Simulation summary

NiCoSb2S2 (P21)
functional: DFT-r2SCAN
plasma energy: 1.58 eV
rms band velocity at the Fermi level: 2.95 ×10⁵ m/s
bulk resistivity × electron mean free path: 69.0 ×10⁻¹⁶ Ω m²
ħω_p,min: 1.47 eV
plasma frequency along the direction where it is highest: 1.65 eV
ρ × λ (best axis): 62.8 ×10⁻¹⁶ Ω m²

ScGaCr2O6 (R3)
functional: r²SCAN+U
Curie temperature TC: 23 K
mean-field ordering temperature: 37 K
Curie–Weiss temperature: 37 K
bandwidth of the spin-wave dispersion: 15 meV
magnon stiffness: 10 meV Å²
A_exch: 0.24 pJ/m

Ta5NbW6 (Immm)
functional: DFT-r2SCAN
abs. cross section per particle volume (small sphere in water, 400–700 nm): 14 μm²/μm³
abs. cross section per particle volume (small sphere in water, 700–1350 nm): 4.5 μm²/μm³

Th2TaNbN6 (P21/c)
functional: DFT-r2SCAN
electron DOS mass mde: 0.40 m_e
conduction band effective density of states Nc at room temperature: 6.4e+18 cm⁻³
E_CB2 − E_CB1: 0.10 eV
hole eff. mass: 0.45 m_e
mdh*: 0.67 m_e
hole effective density of states (Nv) at room temperature: 1.4e+19 cm⁻³